Simulation summary

formula  space group  system  method  result
Co13Ga3  Amm2  -  DFT-r2SCAN  crystallographic density D_x 8.92 g/cm^3; atomisation energy per atom 4.37 eV/atom; DOS at the Fermi level 0.46 per eV per atom
MgSb2O4  P42/mbc  -  r²SCAN+rVV10  E_f -1.95 eV/atom
O9Ti2V4  P-3c1  -  r²SCAN+U  volume per atom 10.3 Å3/atom
MnNi3O6  R3  double counting: following, bands: r2scan, kelvin: 600, wavelength: 633  r²SCAN+DMFT at 600 K with no U on the anions, paramagnetic, at long wavelengths  long-wavelength refractive index from DMFT 3.60